Calculated properties

formula & space group & system & theory & remark & result \\
\hline
polar orthorhombic (Pca21) Hf0.5Zr0.5O2 with Gd on 6.25% of the cation sites and compensating vacancies on 1.56% of the O sites & - & (111) film, in-plane biaxial strain +3%, a single quasi-random Hf15Zr15Gd2O63 configuration & DFT-PBEsol & not checked against measurements & cell length a 5.318 Å; lattice constant b 5.122 Å; unit-cell parameter c 5.131 Å \\
clean Pt(111) surface & - & reaction Ru(tmm)(CO)3 → Ru(tmm)(CO)2* + CO* (Ru(tmm)(CO)3 = tricarbonyl(trimethylenemethane)ruthenium) at a full inhibitor layer of aniline (bound by aniline → aniline*; 1.8 per nm²), less one molecule per cell,, lateral cell area: 1.67 nm² & r²SCAN+rVV10 & - & r‡(Ru–C) for the reacting atoms 2.70 Å; r‡(Ru–Pt) for the reacting atoms 2.62 Å; r‡(C–Pt) for the reacting atoms 1.86 Å \\
CH3NCH2(ads) → CH3NCH(ads) + H(ads) on Al-terminated Al3Ta(110) & - & - & RPBE//rev-vdW-DF2 & - & activation barrier relative to the adsorbed reactant 0.97 eV; ETS − E(gas-phase reactant) 0.30 eV \\
Mo(110), with half a layer of O in threefold hollows (2×1) & - & Al atom (bonded to 2 C and Cl, and to O of the surface) of intact adsorbed AlMe2Cl, coverage 0.89 per nm² & PBEsol ΔSCF on r²SCAN+rVV10 geometries & not checked against measurements; at best metastable, as a reacted form is lower & Al 2p3/2 binding energy shift relative to Al bonded to 2 C and Cl in gas-phase AlMe2Cl, with the work function of the adsorbate-free surface added -1.90 eV \\
dissociation of adsorbed SiH3OC(CH3)(CHC(CH3)(O)) into adsorbed SiH2OC(CH3)(CHC(CH3)(O)) and an adsorbed H atom on the Co/Si-terminated (100) surface of CoSi & - & - & harmonic transition-state theory on optB88-vdW//rev-vdW-DF2 & the same calculation in rev-vdW-DF2 missed its lab check on barriers; a lower, chelated state may have been missed; it probably has a faster way to split & 200 °C forward rate constant, log10(k/s⁻¹) 11.0; 300 °C forward rate constant, log10(k/s⁻¹) 11.3; 400 °C forward rate constant, log10(k/s⁻¹) 11.6 \\
Si dangling bond (backed by three Si) with added F near the interface of SiO2 on Si(001) (model 3) & - & 0.9 angstroms inside the silicon from interface 2 & DFT-r2SCAN & one site in one model; the site was built around H, so may be tight; a lower structure may be missing; not checked against measurements & Eb(F) at constant q = 0 (vs. free F atom, Eb > 0 means bound) 5.66 eV; dissociation energy to release a free F atom with the Fermi level at the VBM of Si (positive if bound) 5.66 eV; dissociation energy to release a free F atom with the Fermi level at midgap of Si (positive if bound) 5.66 eV; Eb vs. free F atom (EF = EC of Si, positive if bound) 5.57 eV \\
clean W(110) surface & - & reaction Hf(NEtMe)4 → Hf(NEtMe)3* + NEtMe* (Hf(NEtMe)4 = tetrakis(ethylmethylamido)hafnium) at a full inhibitor layer of 3-hexyne (bound by hexyne → C6H9* + ½ H2; 3.4 per nm²), less one molecule per cell,, cell footprint 1.48 nm², gas pressure set to 10 Pa & transition-state theory on rev-vdW-DF2//r²SCAN+rVV10 & not checked against measurements; from a constrained structure, not a true saddle; with estimated vibrations & log10 of the forward rate constant from the adsorbed state (s⁻¹) at 250 °C -37.6 \\
OH-terminated m-HfO2(-111) (terminal OH: 2.3 nm⁻², bridging OH: 2.3 nm⁻²) & - & surface Hf atom (bonded to 6 O, and to O of the adsorbate; 1.9 Å below the adsorbate-free surface's top heavy atom; one of 2 alike) beside intact adsorbed MeSO3H, at a coverage of 0.76/nm² & r²SCAN ΔSCF on r²SCAN+rVV10 geometries & its lab check passed, but had no case like this; at best metastable, as a reacted form is lower; less sure for a transition metal in a compound & EB(Hf 4f7/2) − EB(substrate Hf 4f7/2) 0.23 eV; Hf 4f7/2 XPS shift due to initial-state effects, measured from the substrate's own peak 0.16 eV; Hf 4f7/2 final-state shift vs. the substrate line 0.07 eV \\
gas-phase dissociation SiMe3Br → SiMe3 + Br & - & - & B2GP-PLYP-D3(BJ)//ωB97X-D3(BJ) & not checked against measurements & bond dissociation energy at 0 K 4.29 eV \\
SiMe3(NMe2) adsorbed on α-cristobalite SiO2(101) with 2.4 OSiMe3 and 2.4 OH per nm² & - & molecular adsorbate, areal density 0.61 nm⁻² & ωB97M-V//r²SCAN+rVV10 & not checked against measurements; one of several forms of this termination & adsorption energy (negative if bound) -0.68 eV \\
gaseous Nb(NtBu)(OMe)3 & - & - & PBE0-D3(BJ) & - & interatomic distance between the central niobium atom and the nitrogen atom of the ligand 1.751 Å; interatomic distance between the central niobium atom and the oxygen atom of the ligand 1.898 Å; IAO partial charge of the central Nb atom 1.58 e; Q_Bader of the central Nb 2.61 e \\
the gas-phase reaction MoO2Cl2(NMe3) → MoO2Cl2 + NMe3 & - & - & a collision-limit estimate on CCSD(T)//PBE0-D3(BJ) & not checked against measurements & log10 k∞ (s⁻¹), upper bound, 200 °C 8.4; log10 k∞ (s⁻¹), upper bound, 300 °C 10.3; log10 k∞ (s⁻¹), upper bound, 400 °C 11.5 \\
L12 MgAg3 & Pm-3m, #221 & r2SCAN lattice parameters and atomic positions & PBEsol + Boltzmann transport with a constant relaxation time & the same calculation in r2SCAN missed its lab check on Hall coefficients for a constant mean free path & weak-field ordinary Hall coefficient at 295 K -0.406 ×10⁻¹⁰ m³/C \\
underdense amorphous InGaZnO4 of density 5.24 g/cm³ & - & Ga atom (neighbours O at 1.83, 1.86 and 1.96 Å; H at 1.55 Å; nearest metal Ga at 3.06 Å; 1.55 Å from the defect) at an O vacancy holding one H (charge -1; as H on metal; the missing O was bonded to 2 Ga and 1 Zn; nearest metals Ga at 2.0 Å, Ga at 2.2 Å, In at 2.6 Å, Zn at 2.6 Å and Ga at 3.3 Å) & DFT-r2SCAN & not checked against measurements; a learned potential made the glass; it may ionize in a larger cell; metals trap two of the electrons, and in HSE06 such forms are almost never as stable as charge +1; without the cell's charged background, about 0.2 eV higher per unit of positive charge; with the core hole its sign may differ & initial-state ΔBE(Ga 1s) vs. the Ga mean in the defect-free film -0.17 eV; initial-state ΔBE(Ga 1s) vs. the same atom without the defect 0.01 eV \\
β-Si3N4(0001) slab terminated by 6.0 NH2 and 6.0 NH per square nanometer of surface & - & surface N atom (bonded to H and Si, and to Si of the adsorbate; accepting an H bond from N, donating an H bond to N; level with the adsorbate-free surface's top heavy atom) beside the adsorbed product of the step N-SiH(NMe2)2* + NH3 → N-SiH(NH2)(NMe2)* + HNMe2 (earlier: SiH(NMe2)3 binds at N-H and loses NMe2 as HNMe2), at a coverage of 0.67/nm² & r²SCAN on r²SCAN+rVV10 geometries & the product may have lower forms & N Bader charge (ground state) -2.02 e; Bader charge of N with the core hole (hole charge included) -1.60 e \\
layered hexagonal AlN alloyed with Li and V (16.7% and 16.7% of the cation sublattice, respectively), flat layers imposed & - & unstressed, disorder represented by a single Al32Li8V8N48 quasirandom cell & HSE06 on r²SCAN+rVV10 geometries & not checked against measurements; a structure wasn't relaxed in its final electronic state; a structure has almost no gap, so the k-mesh may be too coarse; an electronic state is unsure; sensitive to the k-mesh or electronic state & energy difference from the wurtzite phase, E − E_wurtzite 53.7 meV per formula unit \\